According to WC, WNi3 [P4/mmm] has a calculated bandgap energy of 0.0 eV.
At the DFT-LDA level, zinc tin oxide (ZnSn₂O₃) [No. 99] (remark: doubtful: it includes the strain energy of another functional's geometry) shows a formation energy per atom of -1.4 eV atom⁻¹.